First-principles data

| Crystal | Space group | Case | Functional | V/N [A^3/atom] |
|---|---|---|---|---|
| In2B3As3Sb2 | Imm2 | at 16 GPa | r²SCAN | 17.9 |
| rhombohedral Cd4Zn3S5Te2 | R3m | pressurized to 3 GPa | PET-MAD-S 1.6 (machine-learned potential) | 24.0 |